Simulation summary

formula	space group	functional	remark	enthalpy of mixing ΔH_mix from the Pm-3m end members Ba3AlO and Sr3AlO [meV/atom]
BaSr2AlO	P4/mmm	r²SCAN+rVV10	doubtful: the cell and its end members may not have kept one structure	16.70